Q: What does r2SCAN give for Zr2Pd9Au (P4/mmm)?
A: The average interband ε₂ between 800 and 2500 nm is 24.

Task: estimate the r2SCAN result for LaRh3Ge2 (Imma).
Answer: perceptual lightness L* 78, redness (a*) 0.00, CIELAB yellow-blue coordinate b* 9 and chroma (C*_ab) 9

Task: estimate the r2SCAN+rVV10 result for Rh(SH)S (R3m).
Answer: calculated minimum vertical gap between the valence and conduction bands 1.45 eV

Task: estimate the r2SCAN result for NbFe9Al2 (P4/mmm).
Answer: Nb 4d projected DOS at the Fermi level (states/eV per Nb atom) 0.34, Fe 3d projected DOS at the Fermi level (states/eV per Fe atom) 0.38 and Al 3p projected DOS at the Fermi level (states/eV per Al atom) 0.28

Task: estimate the r2SCAN result for LiPbP3O9 (P-1).
Answer: NN P–O separation 1.48 Å, NN Li–O separation 1.97 Å and NN Pb–O separation 2.51 Å

Q: What does r2SCAN give for TbNi2Ge2 (I4/mmm)?
A: The perceptual lightness L* is 68, the redness (a*) is 0.00, the CIELAB yellow-blue coordinate b* is -2 and the chroma (C*_ab) is 2.

Task: estimate the r2SCAN result for SrLa3Al8 (R3m) (remark: metallic, and in good metals electrons carry most of the heat).
Answer: ratio of bulk to shear moduli (K/G) 1.38, longitudinal wave speed c_L 5.40 km s⁻¹, transverse elastic wave velocity v_t 3.28 km s⁻¹, Debye velocity 3.62 km s⁻¹, Debye temp. 381 K and minimum lattice thermal conductivity κ_min 0.83 W m-1 K-1

Task: estimate the r2SCAN result for CoIrGaAl (F-43m).
Answer: optical reflectivity R at 450 nm 45 %, optical reflectivity R at 550 nm 51 %, optical reflectivity R at 633 nm 58 % and optical reflectivity R at 650 nm 58 %

Task: estimate the r2SCAN result for Pt8ZnAl2 (C2/m).
Answer: volume-normalised absorption cross-section of a small spherical particle in water over 400–700 nm 15 μm²/μm³ and volume-normalised absorption cross-section of a small spherical particle in water over 700–1350 nm 3.9 μm²/μm³

Task: estimate the r2SCAN+rVV10 result for Na5PaTe5 (C2/m).
Answer: average Bader volume of Na 10.8 Å^3, average Bader volume of Pa 22.2 Å^3 and average Bader volume of Te 55.3 Å^3

Task: estimate the r2SCAN shifted to the HSE06 gap result for LaTaON2 (P21/c).
Answer: static index of refraction (electronic only) 2.81, clamped-ion dielectric permittivity ε(∞) 7.91, RI at 589 nm 3.06, double refraction at long wavelengths 0.300, birefringence at 589 nm 0.444 and energy at which direct absorption first reaches 1 per micrometre 2.65 eV

Task: estimate the r2SCAN result for YHfRhIr (F-43m).
Answer: ΔE_f -0.88 eV atom⁻¹

Task: estimate the r2SCAN result for Pd2Te (I4/mmm).
Answer: average net Bader charge per Pd atom -0.11 e and average net Bader charge per Te atom 0.22 e

Task: estimate the r2SCAN result for La2Rh2Zn (C2/c).
Answer: plasma frequency 2.60 eV, rms Fermi velocity ⟨v_F²⟩^(1/2) 3.29 ×10⁵ m/s, ρ_0λ product 25.2 ×10⁻¹⁶ Ω m², ω_p,min 2.48 eV, maximum Drude plasma frequency 2.70 eV and figure of merit ρλ along the optimal transport axis 24.1 ×10⁻¹⁶ Ω m²

Q: What does r2SCAN+U give for CoGaRhO4 (P4_122)?
A: The average net Bader charge per Co atom is 1.38 e, the average net Bader charge per Ga atom is 1.98 e, the average net Bader charge per Rh atom is 1.34 e and the average net Bader charge per O atom is -1.17 e.

Q: What does r2SCAN+U give for Pb4Fe3O8Cl (P4/mmm)?
A: The electric field gradient V_zz at Cl is 2.66 ×10²¹ V/m², the Cl-site field-gradient asymmetry parameter is 0.00, the abs(C_Q) for Cl is 5.26 MHz and the max. NQR freq. (Cl) is 2.63 MHz.